DFT results

[PBE0] rock-salt NbC: TO phonon at Γ = 549 cm⁻¹ [expt.: zone-centre TO phonon = 17 THz (zone-centre optical mode, TO and LO not distinguished)]
[vdW-DF3-opt2] cubic AlN in F-43m, no. 216: TO phonon at Γ = 650 cm⁻¹ [expt.: zone-centre TO phonon = 655 cm⁻¹ (zincblende)]
[PBE] rock-salt KBr in Fm-3m: TO phonon at Γ = 100 cm⁻¹ [expt.: zone-centre TO phonon = 116 cm⁻¹ (single crystal)]
[r2SCAN0] ZrS3 in P21/m (remark: the highest polar mode's): TO phonon at Γ = 568 cm⁻¹
[optB86b-vdW] rock-salt MnO in Fm-3m, no. 225 (remark: the mean of the levels into which its lower symmetry splits it): TO phonon at Γ = 165 cm⁻¹ [expt.: zone-centre TO phonon = 262 cm⁻¹ (infrared reflectivity oscillator fit)]
[B3LYP] monoclinic Ga2S3 in Cc (remark: the highest polar mode's): TO phonon at Γ = 394 cm⁻¹ [expt.: Ga2S3 (γ, F-43m): zone-centre TO phonon = 9.45 THz (298 K, infrared reflectivity)]
[BLYP] TbPO4 in I4_1/amd, no. 141 (remark: the highest polar mode's): TO phonon at Γ = 984 cm⁻¹
[r2SCAN0] cubic ZrO2: TO phonon at Γ = 266 cm⁻¹ [expt.: zone-centre TO phonon = 354 cm⁻¹ (fluorite)]
[HSEsol] B1 AgBr: TO phonon at Γ = 81.8 cm⁻¹ [expt.: zone-centre TO phonon = 76 cm⁻¹ (infrared absorption)]
[RPBE] wurtzite CdS in P63mc (remark: the highest polar mode's): TO phonon at Γ = 205 cm⁻¹ [expt.: zone-centre TO phonon = 228 cm⁻¹ (wurtzite, A1, bulk, Raman spectroscopy)]
[HSEsol] TlCl in Pm-3m, no. 221: TO phonon at Γ = 46.1 cm⁻¹ [expt.: zone-centre TO phonon = 63 cm⁻¹ (infrared reflectivity oscillator fit)]
[revTPSS] cubic BaF2 in Fm-3m, no. 225: TO phonon at Γ = 174 cm⁻¹ [expt.: zone-centre TO phonon = 184 cm⁻¹ (fluorite, F1u mode, infrared)]
[RPBE] LiH in Fm-3m, no. 225: TO phonon at Γ = 551 cm⁻¹ [expt.: zone-centre TO phonon = 584 cm⁻¹ (table mostly at 300 K)]
[r2SCAN+rVV10] huanzalaite (WMgO4) (remark: the highest polar mode's): TO phonon at Γ = 879 cm⁻¹
[B3LYP] delafossite GaCuO2 in R-3m, no. 166 (remark: the highest polar mode's): TO phonon at Γ = 599 cm⁻¹
[revPBE] MoAg2O4 in Fd-3m, no. 227 (remark: the highest polar mode's): TO phonon at Γ = 742 cm⁻¹
[r2SCAN0] zinc-blende ZnS in F-43m, no. 216: TO phonon at Γ = 279 cm⁻¹ [expt.: zone-centre TO phonon = 271 cm⁻¹ (cubic, 298 K, Raman scattering)]
[revPBE] ZrLi2F6 in P-31m, no. 162 (remark: the highest polar mode's): TO phonon at Γ = 458 cm⁻¹
[rVV10] rock-salt RbBr in Fm-3m: TO phonon at Γ = 95.9 cm⁻¹ [expt.: zone-centre TO phonon = 89.7 cm⁻¹]
[AM05] Mg2Si in Fm-3m: TO phonon at Γ = 281 cm⁻¹ [expt.: zone-centre TO phonon = 267 cm⁻¹ (fluorite, infrared-active F1u mode)]
[HSE06+D3] W3Al2O12 in Pbcn, no. 60 (remark: D3 may have made this false; the highest polar mode's): TO phonon at Γ = 1089 cm⁻¹
[r2SCAN] B1 RbCl: TO phonon at Γ = 117 cm⁻¹ [expt.: zone-centre TO phonon = 118 cm⁻¹ (single crystal, far-infrared absorption)]
[HSE06] orthorhombic YFeO3 in Pnma (remark: the highest polar mode's): TO phonon at Γ = 556 cm⁻¹
[vdW-DF2] alpha-Sn in Fd-3m: TO phonon at Γ = 153 cm⁻¹, LO phonon at Γ = 153 cm⁻¹ [expt.: zone-centre TO phonon = 202 cm⁻¹ (diamond, zone-centre optical mode, TO and LO degenerate), zone-centre LO phonon = 200 cm⁻¹ (298 K, semiconducting form)]
[r2SCAN] spinel Co2ZnO4 (remark: the highest polar mode's): TO phonon at Γ = 665 cm⁻¹
[HSE06+D3] chalcopyrite CdSiP2 (remark: the highest polar mode's): TO phonon at Γ = 516 cm⁻¹
[r2SCAN+D3] cubic SiP2O7 in Pa-3, no. 205 (remark: the highest polar mode's): TO phonon at Γ = 1228 cm⁻¹
[r2SCAN+D4] TiS3 in P2_1/m, no. 11 (remark: the highest polar mode's): TO phonon at Γ = 568 cm⁻¹
[revPBE+D3] ZnTe in F-43m: TO phonon at Γ = 187 cm⁻¹ [expt.: zone-centre TO phonon = 182.5 cm⁻¹ (300 K, FTIR reflectivity fit)]
[vdW-DF3-opt2] rock-salt PbSe: TO phonon at Γ = 50.0 cm⁻¹ [expt.: zone-centre TO phonon = 44 cm⁻¹ (NaCl type, 77 K)]
[PET-OMAD, harmonic, on a structure that the potential relaxed and DFT didn't] NaCl-type BaO: TO phonon at Γ = 87.5 cm⁻¹ [expt.: zone-centre TO phonon = 4.32 THz, or 144 cm⁻¹ (rock salt, 300 K, inelastic neutron scattering)]
[r2SCAN+D3] Cs2HfF6 in P-3m1 (remark: the highest polar mode's): TO phonon at Γ = 472 cm⁻¹